Simulation summary

cyclo[CCH(O)CH2CH2CCHCHCH2](ads) + O(ads) → cyclo[CCH(O)CH2CH2CCHCHCH](ads) + OH(ads) on Rh(100) was studied in harmonic transition-state theory on r2SCAN+rVV10//rev-vdW-DF2 (remark: the same calculation in rev-vdW-DF2 missed its lab check on barriers), where its log10 of the forward rate coefficient in s⁻¹ per surface site at 200 °C, for unit coverages of the reactants equals 1.5, its log10 of the forward rate coefficient in s⁻¹ per surface site at 300 °C, for unit coverages of the reactants equals 3.5, its log10 of the forward rate coefficient in s⁻¹ per surface site at 400 °C, for unit coverages of the reactants equals 4.9 and its log10 of the reverse rate coefficient in s⁻¹ per surface site at 300 °C, for unit coverages of the reacting species equals 0.6. Within harmonic transition-state theory on RPBE//rev-vdW-DF2, the reaction BH3* → BH2* + H* on Ir(111) precovered with 1.9 hfac per nm² (1.61 nm² cell, hfac: hexafluoroacetylacetonate) (remark: no saddle was found on the path) is found to have a log10 of the rate constant of the forward reaction in s⁻¹ at 200 °C of 12.2, a log10 of the rate constant of the forward reaction in s⁻¹ at 300 °C of 12.6, a log10 of the rate constant of the forward reaction in s⁻¹ at 400 °C of 12.9 and a log10 of the reverse rate coefficient in s⁻¹ per surface site at 300 °C, for unit coverages of the reacting species of 12.7.